First-principles data

r²SCAN+rVV10 with HSE06 band edges run on Ho₂O₂Se(011̄1) (P3̄m1)/Bi₂Te₃(0001) (R3̄m), lattice match 2 (remark: 4f levels left out) finished: valence band offset ΔEv (positive if lower in Bi₂Te₃) = 0.213 eV, conduction band offset ΔEc (positive if lower in Bi₂Te₃) = 2.91 eV
r²SCAN+rVV10 with HSE06 band edges run on Si(100) (Fd3̄m)/CaMoO₄(001) (I4₁/a) finished: valence band offset ΔEv (positive if lower in CaMoO₄) = 3.67 eV, conduction band offset ΔEc (positive if lower in CaMoO₄) = -0.0383 eV
r²SCAN+rVV10 with HSE06 band edges run on FeP₂(010) (Pnnm)/HfS₂(0001) (P3̄m1) finished: valence band offset ΔEv (positive if lower in HfS₂) = 0.179 eV, conduction band offset ΔEc (positive if lower in HfS₂) = -0.0524 eV
r²SCAN+rVV10 with HSE06 band edges run on Rb₂HgO₂(001) (I4/mmm)/BaTiO₃(100) (P4mm), lattice match 2 finished: valence band offset ΔEv (positive if lower in BaTiO₃) = 2.53 eV, conduction band offset ΔEc (positive if lower in BaTiO₃) = 2.64 eV